fcc Ru by r2SCAN+rVV10 => electronic DOS in a window of about ±0.2 eV centered on the Fermi energy 1.026 states/eV per atom, mean Fermi speed 7.134 10⁵ m/s, Hill-averaged shear modulus G_H 206.0 GPa, Hill Young's modulus E_H 515.1 GPa, second-order elastic constant C11 522.8 GPa, second-order elastic constant C12 253.5 GPa [experiment: Ru (hcp, P63/mmc): shear modulus = 173 GPa, Young's modulus = 431.49 GPa]